Simulation summary

## Si(001)-(2×1):H surface, band of the wag of SiH2 bonded to two Si (2 modes per cell) at the reacting site before the step H* + H* → H2(g) (with one atom from each of two neighbouring top atoms that aren't dimerised (SiH-H and SiH-H); each site atom also has an outer H), cell area 2.4 nm²
PBEsol results
intensity-weighted average harmonic wavenumber: 622 cm-1

## alpha-quartz silicon(IV) oxide [P3221], fluorine–hydrogen defect pair (F_i–H_i), charge 0, C1 symmetry, local vibrational mode: the 3rd highest of 3, mostly of atoms other than the defect's H and F, in a phonon gap
RPBE at r2SCAN's lattice results
remark: its lab check passed, but had no case like this
harmonic vibrational frequency (72-site supercell, single k-point): 868 cm-1